compound, case, theory, remark, result
Si(100)-(2×1):Cl with Cl–Si–Si–Cl dimers, "surface Si atom (bonded to Cl and 3 Si; 1.9 Å below the adsorbate-free surface's top heavy atom) beside reacted Zr(NMe2)4 (split into C6H18ClN3Zr (with Cl from the slab, with no bond to the surface) and C2H6N (on Si)), adsorbed at a surface density of 0.85 × 10¹⁴ per cm²", PBEsol ΔSCF on r2SCAN+rVV10 geometries, "its lab check passed, but had no case like this; other products may be lower; less sure, as electrons probably drifted into a level that the hole pulls down", Si 2p3/2 core-electron binding energy (CEBE) from the adsorbate-free substrate's vacuum level on a scale anchored to one measured line 105.86 eV; Si 2p3/2 binding energy shift relative to the substrate peak 0.85 eV
amorphous SiO2 bearing 4.1 OH groups per square nanometer, "Si atom (in SiH; bonded to H, and to 3 O of the surface) of the adsorbed product of the step O-H* + (O)2SiHCl* → (O)3SiH* + HCl (earlier: SiHCl3 binds at O-H and loses Cl as HCl, then the grafted group loses Cl as HCl to another O-H), adsorbed at a surface density of 0.69 × 10¹⁴ per cm²", PBEsol ΔSCF on r2SCAN+rVV10 geometries, "its lab check passed, but had no case like this; one small patch, and a learned potential made the glass; the surface is metastable, as it has a lower form; the product may have lower forms", Si 2p3/2 core-electron binding energy (CEBE) from the adsorbate-free substrate's vacuum level on a scale anchored to one measured line 108.52 eV; Si 2p3/2 binding energy shift relative to the substrate peak -0.06 eV
pristine (010) facet of Pnma NiSi (smallest lattice constant b), "Si atom (bonded to H and 3 Cl, and to Si of the surface) of intact adsorbed SiHCl3, adsorbed at a surface density of 0.89 × 10¹⁴ per cm²", RPBE ΔSCF on r2SCAN+rVV10 geometries, "its lab check passed, but had no case like this; the thin slab distorts; the surface is metastable, as it has a lower form; at best metastable, as a reacted form is lower", Fermi-referenced Si 2p3/2 XPS binding energy calibrated to a single measured peak 101.21 eV; Si 2p3/2 binding energy shift relative to the substrate peak 1.54 eV